trigonal CaBiOsO6 (P-31c, #163) by DFT (r2SCAN) → bulk resistivity times mean free path along the axis where the product is largest 112 ×10⁻¹⁶ Ω m², spin polarization of the current 100 %
monoclinic Sc6Si2Te3Se (C2/m, #12) by DFT (r2SCAN) → electric field gradient Vzz at Si -0.26 ×10²¹ V/m², silicon electric field gradient (EFG) asymmetry parameter 0.68, electric field gradient Vzz at Se -1.81 ×10²¹ V/m², selenium electric field gradient (EFG) asymmetry parameter 0.14
Cs6MoP4 (P63mc) by r2SCAN with spin–orbit coupling → VB spin splitting 0.00 meV, spin splitting of the conduction band 0.00 meV
tetragonal Mg4GaSn5 (P4/mmm, #123) by DFT (r2SCAN) → elastic tensor component C11 72.1 GPa, elastic tensor component C12 41.9 GPa, elastic tensor component C13 37.6 GPa, elastic tensor component C33 75.2 GPa, elastic tensor component C44 11.9 GPa, elastic tensor component C66 5.2 GPa
monoclinic Ag4Zn5Ga2 (C2/m, #12) by DFT (r2SCAN) → reflectance (λ = 450 nm) 79 %, reflectance (λ = 550 nm) 80 %, reflectance (λ = 633 nm) 81 %, reflectance (λ = 650 nm) 80 %
monoclinic Ca2Cu7Al3 (P2/m, #10) by DFT (r2SCAN) → real relative permittivity (n² − k²) at 633 nm -11, ε2 at 633 nm 7.2
Ca6IrAg5 (Cmmm) by DFT (r2SCAN) → real relative permittivity (n² − k²) at 633 nm -7.6, ε2 at 633 nm 9.3
trigonal CsCaTmBr6 (P312, #149) by r2SCAN+rVV10 → hole effective mass in the ab plane 4.3 m_0, hole effective mass along c 12 m_0